At the r2SCAN+D3(BJ) level, Bi(Sb) (site 2 of 2) in AuSb4Te7 in P-3m1 (1 in every 12 substituted) shows a ΔE_sub of -0.31 eV.

At the vdW-DF2 level, Pb(Sn) (next to 8 In and 4 Sn) in In4Sn5 in I4/mmm (1 in every 15 substituted) (remark: doubtful: it includes the strain energy of another functional's geometry) shows a ΔE_sub of -0.22 eV.

According to DFT (PBEsol), Te(S) (next to 1 Cd and 3 Mg) in Mg3Cd4S4Se3 in P1 (1 in every 8 substituted) has a ΔE_sub of 1.13 eV.

At the r2SCAN meta-GGA level, Si(As) in Sc4AsSe3 in I4/mmm (1 in every 4 substituted) shows a ΔE_sub of 1.27 eV.

At the r2SCAN+D3(BJ) level, Te(S) in hexagonal GaS (1 in every 16 substituted) shows a ΔE_sub of 1.22 eV.

At the HSE06 hybrid DFT level, Al(Fe) in PdFeCl4 in I-4 (1 in every 4 substituted) shows a ΔE_sub of -0.70 eV.

At the DFT (PBEsol) level, Hf(Sc) (6-fold site) in Sc2Ir in Fd-3m (1 in every 16 substituted) shows a ΔE_sub of -0.15 eV.

According to r2SCAN meta-GGA, a B-for-Zn substitution in chalcopyrite ZnSiAs2 in I-42d (1/8 substitution) has a ΔE_sub of 2.50 eV.